Calculated properties

Task: estimate the DFT (r2SCAN) result for a dilute Ta solute in Rh4Si5 (space group P21/m) (remark: it replaces Rh).
Answer: heat of solution at saturation 1.33 eV and change of volume 5.5 Å³ per solute atom

Q: What does DFT (r2SCAN) give for a dilute Sn dopant in iridium(IV) oxide (IrO2) (space group P42/mnm) (remark: it replaces Ir)?
A: The heat of solution at saturation is 0.65 eV and the change of volume is 4.4 Å³ per solute atom.

Task: estimate the DFT (r2SCAN) result for a dilute Ta dopant in Ti4GeSi7 (space group I212121) (remark: it replaces Ti).
Answer: heat of solution at saturation -0.12 eV and change of volume 0.9 Å³ per solute atom

Q: What does DFT (r2SCAN) give for a dilute Al solute in Y5Ru2 (space group C2/c) (remark: it replaces Y)?
A: The heat of solution at saturation is 0.81 eV and the change of volume is -17.8 Å³ per solute atom.

Task: estimate the DFT (r2SCAN) result for a dilute In dopant in D022 titanium trialuminide (remark: it replaces Al).
Answer: heat of solution at saturation 0.46 eV and change of volume 6.7 Å³ per solute atom

Q: What does DFT (r2SCAN) give for a dilute Ru dopant in SrCu4Sn2 (space group I4/mcm) (remark: it replaces Cu)?
A: The heat of solution at saturation is 0.50 eV and the change of volume is 3.0 Å³ per solute atom.

Task: estimate the DFT (r2SCAN) result for a dilute vanadium atom occupying a Nb lattice site in cubic columbium carbide.
Answer: heat of solution at saturation 0.47 eV, change of volume -2.9 Å³ per solute atom and solute moment 1.0 μB

Task: estimate the DFT (r2SCAN) result for a dilute Si dopant in B2 rhodium aluminide (remark: it replaces Al).
Answer: heat of solution at saturation 0.48 eV and change of volume -1.2 Å³ per solute atom

Q: What does DFT (r2SCAN) give for a dilute Co dopant in epsilon-tantalum(III) nitride (space group P-62m) (remark: it replaces Ta)?
A: The heat of solution at saturation is 1.63 eV, the change of volume is -2.8 Å³ per solute atom and the solute moment is 2.0 μB.

Q: What does DFT (r2SCAN) give for a dilute Te dopant in Pd3B (space group Pnma) (remark: it replaces Pd)?
A: The heat of solution at saturation is 1.76 eV and the change of volume is 9.5 Å³ per solute atom.

Q: What does DFT (r2SCAN) give for a dilute Ta dopant in CrB-type YGe (space group Cmcm) (remark: it replaces Y)?
A: The heat of solution at saturation is 1.33 eV and the change of volume is -15.9 Å³ per solute atom.

Task: estimate the DFT (r2SCAN) result for a dilute Al solute in W2N (space group P63/mmc) (remark: it replaces W).
Answer: heat of solution at saturation 2.15 eV and change of volume -1.8 Å³ per solute atom

Task: estimate the DFT (r2SCAN) result for a dilute Ni dopant in beta-brass (CuZn) (remark: it replaces Cu).
Answer: heat of solution at saturation 0.07 eV and change of volume -1.7 Å³ per solute atom

Q: What does DFT (r2SCAN) give for a dilute Si dopant in Ba2Mn3Sb2O2 (space group I4/mmm) (remark: it replaces Sb)?
A: The heat of solution at saturation is 3.15 eV and the change of volume is -14.0 Å³ per solute atom.

Task: estimate the DFT (r2SCAN) result for a dilute V dopant in ZrSi2-type hafnium digermanide (remark: it replaces Hf).
Answer: heat of solution at saturation 1.18 eV, change of volume -5.0 Å³ per solute atom and solute moment 1.7 μB

Q: What does DFT (r2SCAN) give for a dilute Hf solute in MnCoGe (space group Pnma) (remark: it replaces Mn)?
A: The heat of solution at saturation is 0.50 eV, the change of volume is 8.4 Å³ per solute atom and the solute moment is -0.1 μB.

Task: estimate the DFT (r2SCAN) result for a dilute Mn solute in CaPd2P2 (space group I4/mmm) (remark: it replaces Pd).
Answer: heat of solution at saturation 0.29 eV, change of volume 0.3 Å³ per solute atom and solute moment 3.5 μB

Task: estimate the DFT (r2SCAN) result for a dilute Te solute in ScTi2N3 (space group Immm) (remark: it replaces Ti).
Answer: heat of solution at saturation 6.51 eV and change of volume 10.0 Å³ per solute atom

Task: estimate the DFT (r2SCAN) result for a dilute Nb dopant in epsilon-Cu3Sn (space group Pmmn) (remark: it replaces Cu).
Answer: heat of solution at saturation 1.25 eV and change of volume 9.1 Å³ per solute atom

Task: estimate the DFT (r2SCAN) result for a dilute Zr solute in L12 Ni3Pt (space group Pm-3m) (remark: it replaces Ni).
Answer: heat of solution at saturation 1.91 eV, change of volume 10.1 Å³ per solute atom and solute moment -0.1 μB

Task: estimate the DFT (r2SCAN) result for a dilute Ga dopant in BaMg2Ge2 (space group I4/mmm) (remark: it replaces Ge).
Answer: heat of solution at saturation 0.11 eV and change of volume 2.0 Å³ per solute atom

Task: estimate the DFT (r2SCAN) result for a dilute Ti dopant in Co2AlSi2 (space group P-3m1) (remark: it replaces Al).
Answer: heat of solution at saturation 1.15 eV and change of volume 3.1 Å³ per solute atom

Q: What does DFT (r2SCAN) give for a dilute C_N center in rock-salt niobium(III) nitride?
A: The heat of solution at saturation is -0.32 eV and the change of volume is 1.3 Å³ per solute atom.

Q: What does DFT (r2SCAN) give for a dilute B_Ge center in scandium monogermanide (ScGe) (space group Cmcm)?
A: The heat of solution at saturation is 1.44 eV and the change of volume is -11.5 Å³ per solute atom.

Task: estimate the r2SCAN+rVV10 result for a dilute Si dopant in 1T-titanium(IV) selenide (remark: it replaces Ti).
Answer: heat of solution at saturation 0.78 eV and change of volume 0.8 Å³ per solute atom

Task: estimate the DFT (r2SCAN) result for a dilute Si dopant in AlTi7N8 (space group Fm-3m) (remark: it replaces Al).
Answer: heat of solution at saturation 1.62 eV and change of volume -1.2 Å³ per solute atom

Q: What does DFT (r2SCAN) give for a dilute Fe dopant in orthorhombic platinum monosilicide (remark: it replaces Pt)?
A: The heat of solution at saturation is -0.16 eV, the change of volume is -6.9 Å³ per solute atom and the solute moment is 0.8 μB.

Task: estimate the DFT (r2SCAN) result for a dilute Si dopant in α-IrSn4 (remark: it replaces Sn).
Answer: heat of solution at saturation 0.89 eV and change of volume -7.6 Å³ per solute atom

Q: What does DFT (r2SCAN) give for a dilute Fe dopant in C49-titanium disilicide (remark: it replaces Si)?
A: The heat of solution at saturation is 1.20 eV, the change of volume is 1.2 Å³ per solute atom and the solute moment is 2.7 μB.

Q: What does DFT (r2SCAN) give for a dilute Cu dopant in Ru4Al3B2 (space group P4/mmm) (remark: it replaces Al)?
A: The heat of solution at saturation is 0.31 eV and the change of volume is -1.0 Å³ per solute atom.

Task: estimate the r2SCAN+rVV10 result for a dilute Ir solute in Cu2GeTe3 (space group Imm2) (remark: it replaces Ge).
Answer: heat of solution at saturation 1.96 eV and change of volume -10.2 Å³ per solute atom

Q: What does DFT (r2SCAN) give for a dilute In dopant in eta-Ta2N3 (space group Pnma) (remark: it replaces Ta; Another defect let the crystal relax to a form that is 3 meV per atom lower, so the crystal may be unstable, though in a metal so small a gain may come from the sampling of k-points)?
A: The heat of solution at saturation is 3.15 eV and the change of volume is 4.5 Å³ per solute atom.